DFT results

orthorhombic BiCl$_3$ [Cmcm, no. 63], (010) facet, against: GaAs by band alignment (HSE06, as a correction to r²SCAN+rVV10) -> ΔE$_c$ relative to GaAs (HSE06) -0.97 eV, E$_v$(GaAs) − E$_v$ at the HSE06 level 3.28 eV, lowest carrier injection barrier from GaAs calculated with the HSE06 hybrid functional -0.97 eV